Computed values

Q: What does r2SCAN meta-GGA give for the (100) surface of TiNb3C2N2 (I4/mmm) (6.6 Å film)?
A: The average nearest-neighbor distance is 2.117 Å, the slab thickness between the outermost nuclei is 4.681 Å and the shortest interatomic distance d<sub>min</sub> is 2.015 Å.